cubic Mo in Im-3m, No. 229, freestanding 2.9-nm-thick (110)-oriented thin film, 13 atomic layers, with 7.1 F atoms/nm² adsorbed in an ordered layer on the top face by PBEsol on rescaled r2SCAN geometries (remark: not checked against measurements) => adsorption energy per F atom (against ½ F2, negative if bound, without zero-point energy) -4.07 eV